First-principles data

formula & theory & remark & result \\
\hline
Cl_O defect in a-In-Ga-Zn-O with a cation ratio of In:Ga:Zn = 10:1:1 & HISS & a learned potential made the glass; not checked against measurements; the sites that gave a value needn't be typical & standard deviation over sites of the reaction energy of filling the O vacancy (from ½Cl2, charge 0 when empty and +1 when filled, Fermi level at the conduction band minimum) 1.26 eV; standard deviation over sites of the reaction energy of filling the O vacancy (from ½Cl2, charge +2 when empty and +1 when filled, Fermi level at the conduction band minimum) 0.33 eV \\
F on O's site in amorphous In-Ga-Zn oxide (In:Ga:Zn = 4:1:1) & HSE06 & a learned potential made the glass; not checked against measurements; the sites that gave a value needn't be typical & standard deviation over sites of the reaction energy of filling the O vacancy (from ½F2, charge +2 when empty and +1 when filled, Fermi level at the conduction band minimum) 0.34 eV \\